First-principles data

Task: estimate the HISS result for As at the Ga position (AsGa) in gallium(III) nitride (net spin 0 μB at charge +2 and 1 μB at charge +1) (remark: one charge is never the lowest (negative U); from an extrapolated curve; such values missed their lab check).
Answer: structural relaxation energy of the q = +1 state from the atomic positions of the q = +2 state 1.34 eV and S (q = +1, from the q = +2 geometry) 31

Q: What does hybrid DFT (HSE06) give for Re on Ga's site in InGaZnO4 in P2/m (with its cations ordered, net spin 2 μB at charge +2 and 3 μB at charge +1) (remark: from an extrapolated curve; such values missed their lab check)?
A: The structural relaxation energy of the q = +1 state from the atomic positions of the q = +2 state is 1.37 eV and the S (q = +1, from the q = +2 geometry) is 45.

Q: What does DD-r2SCAN give for Re at the Si position (ReSi) in beta-silicon nitride in #176 (net spin 0 μB at charge -1 and 1 μB at charge -2, in a metastable form at charge -1) (remark: one charge is never the lowest (negative U); such values missed their lab check)?
A: The structural relaxation energy of the q = -1 state from the atomic positions of the q = -2 state is 0.92 eV, the S (q = -1, from the q = -2 geometry) is 23, the effective vibrational energy ħΩ of the charge -1 state along the -1/-2 configuration coordinate is 34 meV, the structural relaxation energy of the q = -2 state from the atomic positions of the q = -1 state is 0.88 eV, the S (q = -2, from the q = -1 geometry) is 23 and the effective vibrational energy ħΩ of the charge -2 state along the -1/-2 configuration coordinate is 32 meV.

Task: estimate the DFT (r2SCAN) result for a substitutional Be impurity (BeC) in carbon in #227 (net spin 2 μB at charge 0 and 1 μB at charge -1) (remark: the spin is unsure; such values missed their lab check).
Answer: structural relaxation energy of the q = 0 state from the atomic positions of the q = -1 state 0.15 eV, S (q = 0, from the q = -1 geometry) 1.5, effective vibrational energy ħΩ of the charge 0 state along the 0/-1 configuration coordinate 101 meV, structural relaxation energy of the q = -1 state from the atomic positions of the q = 0 state 0.16 eV, S (q = -1, from the q = 0 geometry) 1.4 and effective vibrational energy ħΩ of the charge -1 state along the 0/-1 configuration coordinate 115 meV

Task: estimate the DFT (r2SCAN) result for Au on Si's site in 4H-SiC in P63mc (on the hexagonal site of Si, net spin 1 μB at charge -2 and 0 μB at charge -3) (remark: such values missed their lab check).
Answer: structural relaxation energy of the q = -2 state from the atomic positions of the q = -3 state 0.23 eV, S (q = -2, from the q = -3 geometry) 3.4, effective vibrational energy ħΩ of the charge -2 state along the -2/-3 configuration coordinate 54 meV, structural relaxation energy of the q = -3 state from the atomic positions of the q = -2 state 0.24 eV, S (q = -3, from the q = -2 geometry) 3.4 and effective vibrational energy ħΩ of the charge -3 state along the -2/-3 configuration coordinate 56 meV

Q: What does HISS give for a substitutional Ru impurity (RuGe) in germanium (net spin 0 μB at charge 0 and 1 μB at charge -1) (remark: such values missed their lab check)?
A: The structural relaxation energy of the q = 0 state from the atomic positions of the q = -1 state is 0.17 eV, the S (q = 0, from the q = -1 geometry) is 14, the effective vibrational energy ħΩ of the charge 0 state along the 0/-1 configuration coordinate is 12 meV, the structural relaxation energy of the q = -1 state from the atomic positions of the q = 0 state is 0.14 eV, the S (q = -1, from the q = 0 geometry) is 12 and the effective vibrational energy ħΩ of the charge -1 state along the 0/-1 configuration coordinate is 12 meV.

Task: estimate the DFT (r2SCAN) result for Br on O's site in monoclinic HfO2 in P21/c (on the O site with 3 Hf neighbours at a mean 2.08 Å, net spin 1 μB at charge +2 and 0 μB at charge +1) (remark: it has rearranged away from the named sites; one charge is never the lowest (negative U); from an extrapolated curve; such values missed their lab check).
Answer: structural relaxation energy of the q = +2 state from the atomic positions of the q = +1 state 0.85 eV and S (q = +2, from the q = +1 geometry) 33

Task: estimate the DFT (r2SCAN) result for Y on Si's site in diamond cubic Si in Fd-3m (net spin 0 μB at charge +1 and 1 μB at charge 0) (remark: such values missed their lab check).
Answer: structural relaxation energy of the q = +1 state from the atomic positions of the q = 0 state 0.21 eV, S (q = +1, from the q = 0 geometry) 22, effective vibrational energy ħΩ of the charge +1 state along the +1/0 configuration coordinate 10 meV, structural relaxation energy of the q = 0 state from the atomic positions of the q = +1 state 0.11 eV, S (q = 0, from the q = +1 geometry) 11 and effective vibrational energy ħΩ of the charge 0 state along the +1/0 configuration coordinate 9 meV

Q: What does DD-r2SCAN give for interstitial C in α-Al2O3 in R-3c (net spin 0 μB at charge 0 and 1 μB at charge -1) (remark: a lower electronic state was found; such values missed their lab check)?
A: The structural relaxation energy of the q = 0 state from the atomic positions of the q = -1 state is 1.83 eV, the S (q = 0, from the q = -1 geometry) is 31, the effective vibrational energy ħΩ of the charge 0 state along the 0/-1 configuration coordinate is 53 meV, the structural relaxation energy of the q = -1 state from the atomic positions of the q = 0 state is 1.81 eV, the S (q = -1, from the q = 0 geometry) is 29 and the effective vibrational energy ħΩ of the charge -1 state along the 0/-1 configuration coordinate is 55 meV.

Q: What does hybrid DFT (HSE06) give for Te at the O position (TeO) in β-gallium(III) oxide (on the O site with 3 Ga neighbours at a mean 1.91 Å, net spin 1 μB at charge +3 and 0 μB at charge +2) (remark: one charge is never the lowest (negative U); such values missed their lab check)?
A: The structural relaxation energy of the q = +3 state from the atomic positions of the q = +2 state is 1.08 eV, the S (q = +3, from the q = +2 geometry) is 41, the effective vibrational energy ħΩ of the charge +3 state along the +3/+2 configuration coordinate is 21 meV, the structural relaxation energy of the q = +2 state from the atomic positions of the q = +3 state is 1.13 eV, the S (q = +2, from the q = +3 geometry) is 44 and the effective vibrational energy ħΩ of the charge +2 state along the +3/+2 configuration coordinate is 21 meV.

Task: estimate the DFT (r2SCAN) result for interstitial Fe in alpha-quartz SiO2 in P3221 (net spin 3 μB at charge -1 and 2 μB at charge -2, in a metastable form at charge -2) (remark: such values missed their lab check).
Answer: structural relaxation energy of the q = -1 state from the atomic positions of the q = -2 state 1.16 eV

Q: What does DD-r2SCAN give for Zr on Al's site in wurtzite AlN in P63mc (net spin 1 μB at charge 0 and 2 μB at charge -1) (remark: such values missed their lab check)?
A: The structural relaxation energy of the q = 0 state from the atomic positions of the q = -1 state is 0.80 eV, the S (q = 0, from the q = -1 geometry) is 16, the effective vibrational energy ħΩ of the charge 0 state along the 0/-1 configuration coordinate is 43 meV, the structural relaxation energy of the q = -1 state from the atomic positions of the q = 0 state is 0.74 eV, the S (q = -1, from the q = 0 geometry) is 15 and the effective vibrational energy ħΩ of the charge -1 state along the 0/-1 configuration coordinate is 42 meV.

Q: What does DFT (r2SCAN) give for an O vacancy defect (VO) in ordered Hf0.5Zr0.5O2 in #7 (on the O site with 2 Hf + 2 Zr neighbours at a mean 2.19 Å, net spin 1 μB at charge -1 and 0 μB at charge -2) (remark: one charge would lose its carrier to a band; from an extrapolated curve; such values missed their lab check)?
A: The structural relaxation energy of the q = -2 state from the atomic positions of the q = -1 state is 0.53 eV and the S (q = -2, from the q = -1 geometry) is 12.

Q: What does DFT (r2SCAN) give for interstitial Ir in zinc-blende GaAs in F-43m (net spin 1 μB at charge +2 and 2 μB at charge +1) (remark: the spin is unsure; such values missed their lab check)?
A: The structural relaxation energy of the q = +2 state from the atomic positions of the q = +1 state is 0.08 eV, the S (q = +2, from the q = +1 geometry) is 5.6, the effective vibrational energy ħΩ of the charge +2 state along the +2/+1 configuration coordinate is 13 meV, the structural relaxation energy of the q = +1 state from the atomic positions of the q = +2 state is 0.09 eV, the S (q = +1, from the q = +2 geometry) is 5.8 and the effective vibrational energy ħΩ of the charge +1 state along the +2/+1 configuration coordinate is 14 meV.

Q: What does DFT (r2SCAN) give for a Si vacancy defect adjacent to C at the Si position (VSi–CSi) in zinc-blende Si0.5Ge0.5 (an ordered alloy, net spin 0 μB at charge 0 and 1 μB at charge -1) (remark: the same atoms are lower as another defect; the spin is unsure; such values missed their lab check)?
A: The structural relaxation energy of the q = 0 state from the atomic positions of the q = -1 state is 0.12 eV, the S (q = 0, from the q = -1 geometry) is 12, the effective vibrational energy ħΩ of the charge 0 state along the 0/-1 configuration coordinate is 10 meV, the structural relaxation energy of the q = -1 state from the atomic positions of the q = 0 state is 0.08 eV, the S (q = -1, from the q = 0 geometry) is 11 and the effective vibrational energy ħΩ of the charge -1 state along the 0/-1 configuration coordinate is 7 meV.

Q: What does DFT (r2SCAN) give for Si at the Zr position (SiZr) in monoclinic zirconium dioxide (net spin 0 μB at charge 0 and 1 μB at charge -1, in a metastable form at charge 0) (remark: such values missed their lab check)?
A: The structural relaxation energy of the q = 0 state from the atomic positions of the q = -1 state is 1.86 eV, the S (q = 0, from the q = -1 geometry) is 40, the effective vibrational energy ħΩ of the charge 0 state along the 0/-1 configuration coordinate is 43 meV and the effective vibrational energy ħΩ of the charge -1 state along the 0/-1 configuration coordinate is 25 meV.